| crystal | space group | system | method | remark | result |
|---|---|---|---|---|---|
| aqueous conversion of [Hf(C9H6NO)(OH)(H2O)5]²⁺ (square antiprismatic, singlet, ligand bound by 1 phenolic O and 1 ring N) to [Hf(C9H7NO)(OH)2(H2O)4]²⁺ (capped octahedral, singlet, ligand bound by 1 phenolic O, protonated at ring N) | - | balanced by liquid water; ligand, in any protonation state: 8-hydroxyquinolinate | ωB97M-V/SMD//B3LYP-D4 with 12 explicit outer waters and a learned potential's vibrations | not checked against measurements; unsure by about 10 kJ/mol | standard Gibbs energy change (ΔG°, 25 °C) 22.0 kJ/mol |
| (110)-stacked superlattice of perovskite-structured SrTiO₃ and CaTiO₃ | - | 1 and 3 cation planes in turn, stress-free, space group Pcc2, pseudocubic axes a ≤ b | LDA | the same calculation in r2SCAN+rVV10 missed its lab check; the cell is polar, so this may be a frozen ferroelectric's response; omits the quantum motion that keeps real SrTiO3 non-polar | a-axis soft-mode frequency 87 cm⁻¹; ω_soft (E ∥ b) 87 cm⁻¹; soft-mode wavenumber along c 95 cm⁻¹; soft-mode share of the a-axis lattice permittivity 0.13; proportion of the ionic dielectric response along b arising from the soft phonon 0.13; fraction of the c-axis ionic permittivity due to the soft mode 0.38 |
| Si₄₀O₄₀N₁₈C₁₀H₁₄ model of amorphous SiOCN with 11 at.% hydrogen | - | reaction Si-O + HBr → Si-Br + H-O of one molecule with one Si-O bond, at one 1.62 Å bond picked as typical, with the attacked Si bonded to 3 O and 1 N, and the leaving O to 2 Si at an angle of 120° to the bond, with the molecule beside it, before it reacts | r²SCAN+rVV10 | the glass is a bond-switching model | Bader charge on the attacked Si atom 3.21 e; Bader charge of the leaving oxygen -1.64 e; atoms-in-molecules (AIM) net charge of the molecule's bromine -0.24 e; Bader charge q(H) of the transferred atom 0.24 e |
| cubic zinc selenide | - | C_Se, charge -2, no free-carrier scattering, 1e20 defects/cm³ | r²SCAN + T-matrix and Boltzmann transport | this method missed its lab check on dopants that give free carriers | LTC at room temperature with the defect modelled solely by its mass difference ΔM 16.6 W/(m·K) |
| saddle point for the gas-phase MoO₂Cl₂ + PH₃ → MoO₂(PH₂)Cl + HCl protonolysis reaction | - | singlet path | ωB97X-D3(BJ) | - | distance between the Mo and Cl atoms of the bond being broken 2.64 Å; breaking-bond Mo-Cl MBO 0.50; distance between the H and P atoms of the bond being broken 1.77 Å; breaking-bond H-P MBO 0.38; length of the forming Mo–P bond 2.53 Å; forming-bond Mo-P Mayer BO 0.82 |
| amorphous In-Ga-Zn oxide (In:Ga:Zn = 2:1:3) | - | In atom (bonded to 7 O; to 6 O without the defect; 3.81 Å from the defect) at an O vacancy holding two H (charge 0; as two H on metals; the missing O was bonded to 1 Ga and 3 Zn; nearest metals Zn at 1.9 Å, Zn at 2.0 Å, Zn at 2.5 Å, Ga at 3.2 Å and Zn at 3.3 Å) | r2SCAN | such values missed their lab check, which had only other elements; a learned potential made the glass | indium-115 quadrupolar coupling C_Q -212 MHz; EFG tensor asymmetry 0.59 |
| sublimation 1/3 Al3(CH2SiMe3)6H3(s) → AlC8H23Si2(g) (CH2SiMe3 has SMILES C[Si](C)(C)[CH2-]) | - | molecular crystal, space group P21/c, 4 formula units per primitive cell, an ordered model of a disordered crystal | rev-vdW-DF2 | this method missed its lab check on differences between like compounds; this functional's sublimation energies depend on the pseudopotentials | electronic sublimation energy (no vibrational corrections) 150.9 kJ/mol; ΔH_sub(298 K) estimated as ΔE_static − 2RT 146.0 kJ/mol |
| amorphous indium-zinc oxide (2:1 In:Zn) | - | Zn atom (bonded to 4 O at 1.94 to 2.06 Å), defect-free, quenched sample 8 | r2SCAN | such values missed their lab check; a learned potential made the glass; the sign means little, as η is near 1 | ⁶⁷Zn quadrupole coupling constant (C_Q) 16.2 MHz; EFG tensor asymmetry 0.91 |
| organosilicate glass (SiCOH) with one methyl group to each Si (modelled as Si22C22O33H66) | - | reaction Si-CH3 + CH3OH → Si-OCH3 + CH4 of one molecule with one Si-CH3 bond, at one 1.85 Å bond picked for a low product, with the attacked Si bonded to 3 O and 1 C, and the leaving C to 3 H and 1 Si at angles of 111°, 111° and 112° to the bond | r²SCAN+rVV10 | barely checked against measurements; the glass is a bond-switching model; probably about 0.2 eV too low, to judge by coupled cluster on molecules | transition state energy ETS (referenced to the free gas and pristine glass) 1.57 eV; E_act with respect to the molecule's most favorable state next to the bond 1.62 eV |
| an O vacancy near the interface of Al2O3 on In-terminated InP(001) | - | 0.1 Å into the amorphous Al2O3 from interface 1, the upper cation-terminated (001) face of InP against Al2O3, at a site bonded to 1 Al + 2 In | HSE06 | one site in one model; one charge is only metastable; includes a wider rearrangement of the stack; a charge may be bound only by the small cell; this method missed its lab check | 0/-1 trap level above the InP valence band edge 1.80 eV; distance below the InP CBM of the Fermi level at which charge states 0 and -1 have equal formation energy -0.47 eV; 0/-1 trap level above the valence band edge of amorphous Al₂O₃ 3.50 eV; Ec − E(0/-1), amorphous Al₂O₃ 1.93 eV; -1/-2 trap level above the InP valence band edge 2.15 eV; distance below the InP CBM of the Fermi level at which charge states -1 and -2 have equal formation energy -0.83 eV |
| gaseous WH3 | - | name: tungsten trihydride | G0W0@ωB97X-D3(BJ)//ωB97X-D3(BJ) | not checked against measurements | negative of the energy of occupied level 1 relative to vacuum, counted from the highest, degenerate levels grouped 8.7 eV; negative of the energy of occupied level 2 relative to vacuum, counted from the highest, degenerate levels grouped 8.8 eV; negative of the energy of occupied level 3 relative to vacuum, counted from the highest, degenerate levels grouped 11.2 eV; negative of the energy of occupied level 4 relative to vacuum, counted from the highest, degenerate levels grouped 11.6 eV; negative of the energy of occupied level 5 relative to vacuum, counted from the highest, degenerate levels grouped 12.3 eV; negative of the energy of occupied level 6 relative to vacuum, counted from the highest, degenerate levels grouped 12.8 eV |
| amorphous In-Ga-Zn oxide (In:Ga:Zn = 1:2:1) | - | O atom (bonded to 1 In, 1 Ga and 1 Zn; 3.09 Å from the defect) at an O vacancy with one H 2.4 Å away (charge -1; as H on metal; the missing O was bonded to 3 Ga; the metals nearest to the vacant site are Ga at 1.4 Å, Zn at 2.0 Å, Ga at 2.3 Å, Zn at 3.0 Å and Ga at 3.2 Å) | r2SCAN | such values missed their lab check; a learned potential made the glass; metals trap two of the electrons, and in HSE06 such forms are almost never as stable as charge +1 | NQCC C_Q for ¹⁷O 4.47 MHz; EFG tensor asymmetry 0.71 |
| P21/c Hf₀.₅Zr₀.₅O₂ with 6.25% of the cations replaced by Ca, charge-balanced by O vacancies at 3.12% site concentration | - | clamped to the polar phase's (001) plane at +2% biaxial strain, in its own lowest orientation, one quasi-random Hf15Zr15Ca2O62 cell | PBEsol | not checked against measurements | total energy relative to the ferroelectric orthorhombic (Pca2_1) film -69.2 meV per formula unit |
| one F atom replacing one O atom in amorphous In-Ga-Zn oxide (In:Ga:Zn atomic ratio 1:4:1) | - | at an O site originally bonded to Ga at 1.82 Å, Zn at 1.96 Å, In at 2.08 Å | HSE06 (relaxed in HSE06) | a learned potential made the glass; not checked against measurements; one site in one model | Fermi level, counted upwards from the conduction band minimum, at which the ion takes two electrons and parts into a neutral O vacancy and a distant ion (charge +1) -0.02 eV |
| reactant complex of the gas-phase abstraction Pt(MeCp)(CH3)3 + F → Pt(MeCp)(CH2)(CH3)2 + HF | - | doublet | ωB97M-V//ωB97X-D3(BJ) | not checked against measurements | enthalpy at 298 K with respect to the infinitely separated reactants -184.5 kJ/mol |
| Cu(100) (clean surface) | - | ordered monolayer of the phosphonic acid C12H24F3O3P (R-PO(OH)2 → RPO3H* + ½ H2, R = 12,12,12-trifluorododecyl), 4.51 molecules per nm², 2 per cell | rev-vdW-DF2 | this kind of calculation missed its lab check; such tilts were far too large | mean tilt angle θ of the tails relative to the surface normal 36.5 degrees |
| NH2 adsorbed on bare GaSb(110) | - | coverage 0.63 per nm², intact | r²SCAN+rVV10 | - | E_def,surf 0.92 eV; adsorbate deformation energy 0.04 eV; adsorbate-surface interaction energy relative to the deformed fragments -3.03 eV; nonlocal dispersion contribution to the adsorption energy -0.10 eV; ΔE_ZPE on adsorption 0.16 eV; highest harmonic vibrational frequency of the adsorbate 3603 cm⁻¹ |
| antiparallel bilayer of CdI₂-type ZnCl₂ with AbC AcB stacking | - | sites lettered from the bottom, anions in capitals | HSE06 on r²SCAN+rVV10 geometries | not checked against measurements | ΔV (electrostatic potential averaged over atomic sites, top layer − bottom layer) -2.3 mV |
| zinc-blende SiGe | F-43m | Ni on Si's site, an ordered alloy, charge -1, spin 1/2, about Cs symmetry, nucleus: Si with 4 Ge at 2.40 to 2.42 Å, 3.74 Å from the atom with the most spin, mean of 2 alike | PBEsol on HSE06 geometries | not the lowest state that a search found; not HSE06's ground state; the isotropic part lacks core polarization | isotropic HFCC of ²⁹Si -15.0 MHz; anisotropic HF interaction constant b for ²⁹Si (defined by A∥ = a + 2b) -2.10 MHz |
| the reaction ZrF4* + AlCl3* → AlCl3F* + ZrF3* on Al-terminated D023-ZrAl3(110) | - | - | r²SCAN+rVV10//rev-vdW-DF2 | the same calculation in rev-vdW-DF2 missed its lab check | ΔE‡ from the separately adsorbed reactants 1.26 eV |
| a single Sn adatom at an A step (with a square microfacet) of Rh(111) | - | - | transition-state theory on PBEsol | the same calculation in r2SCAN+rVV10 missed its lab check on barriers; the prefactor is assumed, and may be tenfold off | per-path rate constant for interlayer exchange down the step at 25 °C 0.16 s⁻¹; per-path rate constant for interlayer exchange down the step at 100 °C 64 s⁻¹; per-path rate constant for interlayer exchange down the step at 250 °C 61000 s⁻¹; per-path rate constant for interlayer exchange down the step at 400 °C 2.7e+06 s⁻¹ |
| first transition structure for solution-phase (water) oxidation of the Si–Ge linkage of Si(GeH₃)(OH)₂–GeH₃, a cluster model of SiGe, by HO₂⁻ | - | 1 further explicit water, etchant at 1 mol/L, multistep oxidation; at this point: Si-O forms | B3LYP-D4/C-PCM | - | r(Si–Ge_leaving) 2.398 Å; magnitude of the imaginary frequency ν‡ 133 cm⁻¹; length of the forming Si–O bond 2.360 Å; entering group–reaction centre–leaving group angle 75 degrees |
| amorphous HfO2 with 6.7 OH per nm² | - | C atom (bonded to 3 H and C; one of 2 alike) of intact adsorbed HNEt2, coverage 0.84 per nm² | HSE06 ΔSCF on r²SCAN+rVV10 geometries | its lab check passed, but had no case like this; one small patch, and a learned potential made the glass | C 1s core ionization energy (relative to the vacuum level of the surface with no adsorbate, calibrated using one experimental peak) 289.69 eV |
| gas-phase dissociative ionization e⁻ + SnMe3(GeH3) → SnMe2(GeH3) + CH3⁺ + 2 e⁻ | - | - | CCSD(T)//ωB97X-D3(BJ) | not checked against measurements | reaction threshold energy from thermochemistry at 0 K 12.74 eV |
| Cl-covered Ge(001)-2×1 | - | reaction Ge2H6(g) + Cl* → GeH3* + GeH3Cl(g) (exchange with a surface group; the two bonds swap partners) at a surface Sn atom next to Ge, 2.56 nm² cell | rev-vdW-DF2//r²SCAN+rVV10 | not checked against measurements | ΔE_ads before reaction (negative if bound) -0.26 eV |
| amorphous In-Ga-Zn oxide (In:Ga:Zn = 3:1:2) | - | O atom (bonded to 3 In and 1 Zn; 3.96 Å from the defect) at interstitial H (charge +1; as a hydroxyl; nearest metals Zn at 2.4 Å, In at 2.5 Å, Zn at 2.7 Å, In at 2.8 Å and Ga at 2.8 Å) | LAK on r²SCAN geometries | such values missed their lab check; a learned potential made the glass | NQCC C_Q for ¹⁷O 1.91 MHz |
| an In vacancy near the interface of Al2O3 on As-terminated In0.5Ga0.5As(001) | - | 8.4 Å into the In0.5Ga0.5As from interface 2, the lower As-terminated (001) face of In0.5Ga0.5As against Al2O3, at a site bonded to 4 As | HSE06 | one site in one model | net magnetic moment (spin only) in charge state -3 0.00 Bohr magnetons; d_min(As–As) across the vacancy, q = -3 3.40 Å |
| wurtzite AlN | P63mc | S on N's site next to Sc on Al's site, charge 0, spin 1/2, about Cs symmetry, nucleus: Al with 3 N at 1.85 to 1.87 Å and 1 S at 2.19 Å, 3.8 Å from the atom with the most spin | HSE06 | the isotropic part lacks core polarization | ²⁷Al Fermi contact coupling A_iso 52.8 MHz; b(²⁷Al) = (A∥ − A_iso)/2 3.41 MHz |
| all-amorphous HfO₂-on-InGaZn₄O₇ stack | - | O atom (bonded to 1 Ga at 1.86 Å, 2 Zn at 1.99 to 2.11 Å and 1 Hf at 2.31 Å; 2.9 Å from the defect's centre; 0.8 Å into the amorphous InGaZn4O7 from the interface) at an O vacancy with 2 N in place of 2 O beside it (charge +2; 0.8 Å into the amorphous InGaZn4O7 from the interface) in a stack | r²SCAN ΔSCF on HSE06 geometries | atoms' shifts narrowly missed their lab check; one small model of the interface; includes a wider rearrangement of the stack; atoms move off their sites | O 1s binding energy shift with respect to the same atom without the defect -0.17 eV |
| (0001) surface of fluorinated α-Al₂O₃, 10.2 F atoms/nm² | - | ligand transfer F* + SiCl3(CH3) → Cl* + SiFCl2(CH3), which hands Cl to a top Al atom (originally bonded to 2 O and 2 F), 1.37 nm² cell | transition-state theory on RPBE//r²SCAN+rVV10 | r2SCAN+rVV10 missed its lab check on barriers; the barrier may be largely the molecule's release from another site; the starting site has a lower form | log10 of the pseudo-first-order rate constant in s⁻¹ per free site, from the gas at 1 Torr and 150 °C -12.3; log10 of the pseudo-first-order rate constant in s⁻¹ per free site, from the gas at 1 Torr and 250 °C -9.8; log10 of the pseudo-first-order rate constant in s⁻¹ per free site, from the gas at 1 Torr and 350 °C -8.1 |
| 3R-molybdenum disulphide | #160 | K_Mo | r²SCAN+rVV10 with HSE06 band edges | - | ZPL for capture of a valence-band hole (initial charge state -2) 0.83 eV; relaxation energy E_rel (hole capture, initial charge -2) 0.04 eV; emission bandwidth at room temperature for hole capture by a center of charge -2 0.11 eV |
| reaction Ti(N(CH3)2)3* → Ti(N(CH3)2)2* + N(CH3)2* on Si/Ti-terminated C54-TiSi2(131) (axes a < b < c) | - | - | RPBE//rev-vdW-DF2 | this method puts whole depositions too far uphill | ΔE of reaction with adsorbates at infinite separation -0.30 eV |